DFT results

TaNiAl2 intermetallic [I-4m2], (100) surface, 7.5 Å film | DFT (LDA) | mean nearest-neighbour (NN) spacing: 2.485 Å | height difference between the highest and lowest nuclei in the film: 6.080 Å | closest atom–atom distance: 2.384 Å
rock-salt ScN [Fm-3m], (001) surface, 6.7 Å film | DFT (PBE) | VBM depth below vacuum: 3.47 eV
Ga5P4Sb [Imm2] | DFT (PBEsol) (remark: doubtful: it includes the strain energy of another functional's geometry) | ΔH_f: -0.30 eV per atom
β-KBiS2, (10-10) surface, 10.8 Å film | DFT (r2SCAN) | surface formation energy: 0.62 J/m^2
Sn2GeSi5 [R3m], neutral V(Si) center (next to 4 Sn), 32-atom cell | DFT (r2SCAN) | density of states within about 0.4 eV of the Fermi energy: 0.175 states/eV per atom
t-HfO2, (100) surface, 7.2 Å film | DFT (PBE) | VBM depth below vacuum: 5.91 eV
L12 Ni3Fe [Pm-3m] | DFT (PBEsol) | density of states within about 0.2 eV of the Fermi energy: 0.724 states/eV per atom | average v_F: 3.356 10⁵ m/s | degree of spin polarisation around E_F: -59.13 % | highest spin magnetic moment among all atomic sites: 2.928 μB; vs measured: ordered moment = 2.97 μB (Cu3Au type (L1_2), for Fe, 298 K, neutron diffraction and magnetization)
Bi4Sb2Te9 [C2/m] | PET-OMAD-S+D3(BJ) (machine-learned potential) | compression modulus: 43 GPa
TaTi2Ge2Si4 [P2] | SevenNet-l3i5 (machine-learned potential) | V/N: 15.0 Å³/atom
SrHBr [P4/nmm], neutral V(H) center, 24-atom cell | DFT (PBEsol) | total magnetization of the cell: 0.999 μB | highest spin magnetic moment among all atomic sites: 0.050 μB
Mn6Ga2CN [P4/mmm] | DFT (r2SCAN) | density of states within about 0.4 eV of the Fermi energy: 0.616 states/eV per atom | degree of spin polarisation around E_F: -36.90 % | highest spin magnetic moment among all atomic sites: 3.034 μB
BiSbSTe2 [R3m], sheet, 2 layers | PBE+D3(BJ) (remark: doubtful) | electron affinity χ: 4.32 eV